## freestanding (100)-oriented monoclinic ZrO2 (P21/c) thin film with a thickness of 6 cation layers, with 1 × (O replaced by NH) on each face per 28 Å² cell
PBEsol on r2SCAN+rVV10 geometries results
remark: not checked against measurements; sensitive to the arrangement of H
magnitude of the difference between its faces' vacuum levels: 0.00 eV